Formula; Symmetry; Case; Theory; Shortest C-N interatomic distance [angstrom]; C offset from the closest perfect-lattice N position (a vacancy) [angstrom]
NbN; P-6m2; interstitial C, most stable site, C takes a site of N and pushes that atom out, C next to 1 N, host N displaced off the lattice sites; r²SCAN; 1.29; 0.63